compound & symmetry & case & method & remark & surface energy [J m-2] \\
\hline
Nb$_{2}$RuAl$_{3}$ & P6$_{3}$/mmc & (10$\bar{1}$0) surface plane, 8.9 Å film & optB88-vdW & doubtful: it includes the strain energy of another functional's geometry & 1.9 \\
SrMgPtGa$_{2}$ & Imm2 & (100) surface plane, 6.5 Å film & r²SCAN & - & 1.0 \\
CaMgIn & P$\bar{6}$2m & (10$\bar{1}$0) surface plane, 20.7 Å film & GGA-PBEsol & - & 0.9 \\
MgCu$_{2}$In & Fm$\bar{3}$m & (110) surface plane, 4.4 Å film & r2SCAN+SOC & doubtful: it includes the strain energy of another functional's geometry & 0.9 \\
CaRh2GaSi & P4/nmm & (100) surface, 4.1 Å film & HSE & doubtful: it includes the strain energy of another functional's geometry & 1.4 \\
PdAl4Si & R-3m & (11-20) surface, 6.3 Å film & r²SCAN & - & 1.1 \\
CeCu2Si2 & I4/mmm & (100) surface, 8.1 Å film & GGA-PBEsol & - & 1.9 \\
Sc3Ir2Zn & P4/mmm & (110) surface, 4.5 Å film & GGA-PBEsol & - & 1.6 \\
La3Zn2Sn2 & Immm & (100) surface, 8.9 Å film & MACE-MPA-0 (machine-learned potential) & - & 0.9 \\
LaRhAsF & P4/nmm & (101) surface plane, 7.3 Å film & GGA-PBEsol & - & 1.2 \\
BiTeS & C2/m & (001) surface, 22.5 Å film & r²SCAN & doubtful: it includes the strain energy of another functional's geometry & 0.2 \\
YVGe & P4/nmm & (100) surface, 5.8 Å film & GGA-PBEsol & - & 1.8 \\
Hf$_{3}$MnIr$_{2}$ & P4/mmm & (110) surface plane, 6.9 Å film & PET-OMat-S (machine-learned potential) & - & 1.8 \\
Mg$_{2}$Y$_{3}$Au$_{3}$Zn & Amm2 & (010) surface plane, 13.0 Å film & BEEF-vdW & doubtful: it includes the strain energy of another functional's geometry & 1.3 \\
Ta$_{4}$In & I4/m & (001) surface plane, 5.2 Å film & WC & doubtful: it includes the strain energy of another functional's geometry & 2.5 \\
CaBi$_{2}$O$_{4}$ & C2/m & (001) surface plane, 18.3 Å film & OFR2 & doubtful: it includes the strain energy of another functional's geometry & 0.3 \\